DFT results

r2SCAN+rVV10 predicts that one H2 molecule in amorphous As2Se3 (at one cell's bottleneck, centred 2.31 Å from the nearest atom of the undisturbed glass, closest contact H to Se 2.45 Å, at the transition state) (remark: a learned potential made the glass; a lower path may be missing) has a highest harmonic vibrational wavenumber of the guest in the rigid glass of 4240 cm⁻¹, an ω_harm of the guest (2nd highest mode, fixed host) of 590 cm⁻¹, a 3rd largest harmonic wavenumber of the guest species with the host immobilized of 540 cm⁻¹, a 4th highest harmonic normal-mode frequency of the gas species with the glass network fixed of 330 cm⁻¹ and a 5th highest harmonic normal-mode frequency of the gas species with the glass network fixed of 230 cm⁻¹.
r2SCAN+rVV10 gives one H2O molecule in amorphous phase of La2Si2O7 (static, min.-energy site, 1 cell, d(center–nearest atom) = 2.14 Å in pristine glass, min. contact d(H···O) = 1.52 Å) (remark: a learned potential made the glass; bonds of the glass change; for the intact gas, which may also react with the glass; a lower site may be missing) a highest harmonic vibrational wavenumber of the guest in the rigid glass of 3580 cm⁻¹, an ω_harm of the guest (2nd highest mode, fixed host) of 2630 cm⁻¹, a 3rd largest harmonic wavenumber of the guest species with the host immobilized of 1620 cm⁻¹, a 4th highest harmonic normal-mode frequency of the gas species with the glass network fixed of 980 cm⁻¹, a 5th highest harmonic normal-mode frequency of the gas species with the glass network fixed of 820 cm⁻¹ and a 6th highest harmonic normal-mode frequency of the gas species with the glass network fixed of 590 cm⁻¹.
r2SCAN+rVV10 gives one CO2 molecule in amorphous GeSe2 (at one cell's lowest site, centred 3.15 Å from the nearest atom of the undisturbed glass, closest contact C to Se 3.34 Å, at rest) (remark: a learned potential made the glass) a highest harmonic vibrational wavenumber of the guest in the rigid glass of 2390 cm⁻¹, an ω_harm of the guest (2nd highest mode, fixed host) of 1350 cm⁻¹, a 3rd largest harmonic wavenumber of the guest species with the host immobilized of 620 cm⁻¹, a 4th highest harmonic normal-mode frequency of the gas species with the glass network fixed of 610 cm⁻¹, a 5th highest harmonic normal-mode frequency of the gas species with the glass network fixed of 110 cm⁻¹ and a 6th highest harmonic normal-mode frequency of the gas species with the glass network fixed of 90 cm⁻¹.
r2SCAN+rVV10 gives one H2O molecule in amorphous Na2Si2O5 (at one cell's lowest site, centred 1.88 Å from the nearest atom of the undisturbed glass, closest contact H to O 1.55 Å, at rest) (remark: a learned potential made the glass; bonds of the glass change; for the intact gas, which may also react with the glass) a highest harmonic vibrational wavenumber of the guest in the rigid glass of 3070 cm⁻¹, an ω_harm of the guest (2nd highest mode, fixed host) of 2850 cm⁻¹, a 3rd largest harmonic wavenumber of the guest species with the host immobilized of 1710 cm⁻¹, a 4th highest harmonic normal-mode frequency of the gas species with the glass network fixed of 1070 cm⁻¹, a 5th highest harmonic normal-mode frequency of the gas species with the glass network fixed of 960 cm⁻¹ and a 6th highest harmonic normal-mode frequency of the gas species with the glass network fixed of 800 cm⁻¹.